Calculated properties

formula, space group, theory, permittivity at 633 nm (ε1), permittivity at 633 nm (ε2)
SnBiAsS, #25, r2SCAN+rVV10, 5.4, 38
Y₅P₄Se, #12, r²SCAN, 10, 5.7
Sc₂HfZr₃N₆, #12, r²SCAN, -8.6, 1.6
CaNi₆B₄, #164, r²SCAN, -0.60, 13
Sc3Zr3FeSb2, P-62m, r²SCAN, 1.2, 18
Ba2CaGa2, R-3m, r²SCAN, 4.2, 14
Hf₂CAs, #160, r²SCAN, 11, 11
WPdB, #63, r²SCAN, 1.6, 29
ScCu₂Zn₂Ga₂, #12, r²SCAN, -4.8, 21
MgRhIn2, Cmcm, r²SCAN, -3.9, 14
LaIrIn, #62, r²SCAN, 4.0, 19
Mg2IrIn3, P63/mmc, r²SCAN, 0.95, 22